{"compound": "BaNiP", "space_group": "Pnma", "system": "compare: structure", "method": "LDA against the same structure", "total energy in the local density approximation minus that of the lower structure in the attempt's report [meV/atom]": 61}
{"compound": "Li3P (lithium phosphide)", "space_group": "Fm-3m", "system": "compare: structure", "method": "LDA against the same structure", "total energy in the local density approximation minus that of the lower structure in the attempt's report [meV/atom]": 17}
{"compound": "ZrPtGe", "space_group": "Pnma", "system": "compare: structure", "method": "LDA against the same structure", "total energy in the local density approximation minus that of the lower structure in the attempt's report [meV/atom]": -28}